* 8-formula-unit BaZrO$_{3}$ perovskite supercell with 1 Zn substituted for Ba, zero-stress geometry, space group P1, pseudocubic axes labelled so that a ≤ b ≤ c: PBEsol on r2SCAN+rVV10 geometries (remark: not checked against measurements) mean Born effective charge of Zr along a 6.11 e, mean Born effective charge of Zr along b 5.87 e, mean Born effective charge of Zr along c 5.96 e, mean Born effective charge of O along a -2.92 e, mean Born effective charge of O along b -2.84 e, mean Born effective charge of O along c -2.87 e